Crystal; Space group; Functional; Onset of direct absorption at 1 per μm [eV]; Computed onset above band gap [eV]; Onset of direct absorption at 10 per μm [eV]; Direct absorption at 589 nm [per μm]; Efficiency of an ideal solar cell 0.5 μm thick by direct absorption [%]
MgICl; P21/m; r2SCAN+rVV10 shifted to the HSE06 gap; 5.05; 0.38; 5.93; 0.00; 0.0
C13H15N3O3; Cc; r2SCAN+rVV10 shifted to the HSE06 gap; 4.29; 0.01; 4.33; 0.00; 0.0
C18H16N4O; C2/c; r2SCAN+rVV10 shifted to the HSE06 gap; 3.80; 0.07; 3.80; 0.00; 0.3
rhombohedral LaGaO3; R-3c; r2SCAN shifted to the HSE06 gap; 5.66; 0.19; 6.24; 0.00; 0.0
NaLiFe(PO4)F; Pnma; r2SCAN+U shifted to the HSE06 gap; 4.22; 0.66; 7.47; 0.00; 0.0
CsMgAsCl6; P312; r2SCAN+rVV10 shifted to the HSE06 gap; 4.59; 0.05; 4.60; 0.00; 0.0
Sr5PbO6; C2/m; r2SCAN shifted to the HSE06 gap; 4.24; 0.06; 4.38; 0.00; 0.0
Na2Cu5Si4O14; P-1; r2SCAN shifted to the HSE06 gap; 4.05; 0.01; 4.12; 0.00; 0.0
KAu2F7; C2/c; r2SCAN shifted to the HSE06 gap; 4.23; 0.14; 4.79; 0.00; 0.0
Ca3Mg5Si8O24; P1; r2SCAN shifted to the HSE06 gap; 6.98; 0.22; 8.28; 0.00; 0.0
LaInTeO6; P312; r2SCAN shifted to the HSE06 gap; 5.23; 0.55; 5.77; 0.00; 0.0
MgVO3; Cmcm; r2SCAN+U shifted to the HSE06 gap; 4.35; 0.15; 4.53; 0.00; 0.0